First-principles data

According to r2SCAN meta-GGA, Sn on Ga's site with added H near the interface of amorphous SiO2 on β-Ga2O3(-201) (2.6 Å inside β-phase Ga<sub>2</sub>O<sub>3</sub> from interface #1) (remark: one site in one model; includes a wider rearrangement of the stack; the same calculation in HSE06 missed its lab check) has a (+2/0) defect level above E<sub>V</sub> of β-Ga<sub>2</sub>O<sub>3</sub> of 2.76 eV.